DFT results

Task: estimate the r2SCAN result for Cd3HgO4 in No. 47 (+1.5% uniaxial strain parallel to [010]).
Answer: computed band gap 0.00 eV

Q: What does optB86b-vdW give for CoZn3 in No. 139 (using the CoPt3 cell parameters)?
A: The computed band gap is 0.00 eV.